Computed values

formula, space group, case, method, remark, result
Bi atom dissolved interstitially in amorphous Ni50Ta50, -, "relaxed from the largest voids, mean over sites", DFT-r2SCAN, a learned potential made the glass, Bader charge of Bi at the transition state of the easiest hop -0.31 e; V_Bader(Bi) at the lowest-barrier saddle point 21.2 Å³; local moment on the Bi atom at the top of the lowest migration barrier 0 μ_B; distance from Bi to its nearest atom at the easiest hop's saddle 2.49 Å
C1 Zr1, "Fm-3m, No. 225", "bismuth diffusion via vacancies, on C's site, paired with a vacancy of C", DFT-r2SCAN, -, "Q_B(Bi, TS) from Bader charge analysis -0.54 e; Bi magnetic moment at the saddle point 0 μ_B; transition-state relaxation volume 32.7 Å³; shortest Bi-C interatomic distance at the saddle point 2.22 Å; shortest Bi-Zr interatomic distance at the saddle point 2.64 Å"
C1 W2, "P-31m, No. 162", "Bi_C defect, the lowest of the inequivalent sites", DFT-r2SCAN, -, q_Bader(Bi) -0.01 e; atomic magnetic moment of bismuth 0 μ_B; relaxation volume ΔV_rel 20.4 Å³; nearest Bi–W separation 2.52 Å; nearest Bi–C separation 2.99 Å
bismuth in place of an tantalum atom in amorphous Ta40W35Si25, -, mean over sites, DFT-r2SCAN, a learned potential made the glass, QTAIM charge of Bi -0.31 e; volume of the Bader basin of Bi 21.1 Å³; on-site magnetic moment of Bi 0 μ_B; nearest-neighbor distance of Bi 2.74 Å
C1 Ta2, "P-3m1, No. 164", Bi_Ta defect, DFT-r2SCAN, -, q_Bader(Bi) -0.23 e; atomic magnetic moment of bismuth 0 μ_B; relaxation volume ΔV_rel 6.9 Å³; nearest Bi–C separation 2.59 Å; nearest Bi–Ta separation 2.80 Å